First-principles data

Calculations on Rh(hfac)(CO)2* → Rh(CF3C(O)CC(CF3)O)(CO)2* + H* on Rh(211) with 5.6 NH nm⁻² preadsorbed (1.78 nm² cell, hfac: hexafluoroacetylacetonate) with RPBE//rev-vdW-DF2 (remark: it binds differently on the clean surface) yield a difference in gas-referenced transition-state energy between the covered and clean surfaces (covered − clean) of 1.56 eV.